DFT results

Within DFT-HSE06, Sn substituting for In in HfPdIn (P31m) (1 in 9) is found to have a ΔE_sub of -0.02 eV.
Within PET-OMat-S (machine-learned potential), a neutral missing Cd atom (next to 2 S and 4 Se) in triclinic Cd₂SSe (P1̄, triclinic) (relative to the pure elements, supercell of 36 atoms) is found to have a formation enthalpy of 1.87 eV.
A neutral missing Sr atom (8-fold site) in tetragonal Ti₂Sr₂O₅ (P4/mmm, tetragonal) (relative to the pure elements, supercell of 36 atoms) was studied in DFT-HSE06 (remark: doubtful: it includes the strain energy of another functional's geometry), where its formation enthalpy equals 3.17 eV.
Within SevenNet-0 (machine-learned potential), trigonal Zn₂SnGeW₂O₁₂ (P3̄, trigonal) is found to have a bulk modulus of 171 GPa.
the monoclinic Cu₃Ag₂F₈ (110) surface (C2/m, monoclinic) (5.1 Å slab) was studied in HSE12s, where its ionisation energy equals 7.91 eV.
Within r2SCAN-L, the rhombohedral Rh₃Ta (0001) surface (R3̄m, rhombohedral) (17.7 Å slab) is found to have a DOS near EF (about ±0.2 eV) of 0.820 states/eV per atom.
Within DFT-r2SCAN, trigonal Zn₅MgSeTe₅ (P3m1, trigonal) is found to have an a of 4.310 Å and a unit-cell edge length c of 21.07 Å.
Within DFT-r2SCAN, a neutral missing O atom (4-fold site) in triclinic ZnTiO₃ (zinc metatitanate) (P1̄, triclinic) (supercell of 30 atoms) is found to have a theoretical largest energy gap near the Fermi level of 2.011 eV and a theoretical gap between the highest occupied and lowest unoccupied levels of 2.011 eV. Experimentally, undoped ZnTiO3 (R-3) has a band gap of 3.1 eV.
Within SevenNet-0 (machine-learned potential), tetragonal RuW₄V₅ (P4/mmm, tetragonal) is found to have a bulk modulus of 233 GPa.
Within vdW-DF2, rhombohedral B₄P₂AsSb (R3m, rhombohedral) is found to have a mh* (harmonic average over directions) of 0.324 mₑ.
An As substitutional on Te in a sheet of WSTe (1/12 substitution) was studied in DFT-HSE06 (remark: doubtful: it includes the strain energy of another functional's geometry), where its ΔE_sub equals 0.94 eV.
A neutral missing Al atom (next to 6 Al and 6 Cu) in rhombohedral Al₃Cu₃Pt (R3m, rhombohedral) (supercell of 28 atoms) was studied in DFT-PBEsol, where its DOS near EF (about ±0.4 eV) equals 0.378 states/eV per atom.
Neutral interstitial H in orthorhombic SnSiO₄ (Cmmm, orthorhombic) (relative to the pure elements, supercell of 24 atoms) was studied in SevenNet-l3i5 (machine-learned potential), where its formation enthalpy equals 0.95 eV.
The (11-20) surface of Y2SnC (P63/mmc) (7.2 Å film) was studied in EV93, where its work function equals 2.04 eV.
Ag5Au2 (C2/m) was studied in PET-OMat-S (machine-learned potential), where its cell volume per atom equals 17.9 Å^3/atom.
A Pb substitutional on Ag in monoclinic VAgSrO₄ (P2₁/m, monoclinic) (1/4 substitution) was studied in DFT-HSE06 (remark: doubtful: a missing or small moment may come from starting with too little spin, or none), where its theoretical largest energy gap near the Fermi level equals 3.339 eV and its theoretical gap between the highest occupied and lowest unoccupied levels equals 0.000 eV.
Within DFT-HSE06, an Ir substitutional on Pt in rhombohedral PdPt₂Si₄ (R3̄m, rhombohedral) (1/8 substitution) (remark: doubtful: it includes the strain energy of another functional's geometry) is found to have a ΔE_sub of -0.14 eV.
monoclinic Co₅CaBaGe₄ (Cm, monoclinic) was studied in DFT-PBEsol, where its formation energy from the elements equals -0.33 eV per atom.
Within OFR2, cubic AuFe₄V (F4̄3m, cubic) (remark: doubtful) is found to have a DOS near EF (about ±0.4 eV) of 0.644 states/eV per atom, a spin polarization around the Fermi energy of -12.24 % and a largest atomic spin magnetic moment of 2.007 μ_B.
trigonal AlZnNi₄Zr₂ (P3̄m1, trigonal) was studied in DFT-r2SCAN, where its formation energy from the elements equals -0.53 eV per atom.
the tetragonal Cu₃Ba₂Se₂O₂ (100) surface (I4/mmm, tetragonal) (6.0 Å slab) was studied in DFT-HSE06, where its theoretical VBM–CBM gap equals 0.00 eV.
Within SOGGA, Ti2Co2Cu (P4/mbm) is found to have a DOS near EF (about ±0.4 eV) of 0.779 states/eV per atom.
Within DFT-PBEsol, the monoclinic AgPt₄ (001) surface (C2/m, monoclinic) (6.0 Å slab) is found to have a work function of 5.98 eV.
P substituting for Te (site 1 of 2) in Sc6As2Te3Se (P-1) (1 in 9) was studied in BEEF-vdW, where its DOS near EF (about ±0.4 eV) equals 0.520 states/eV per atom.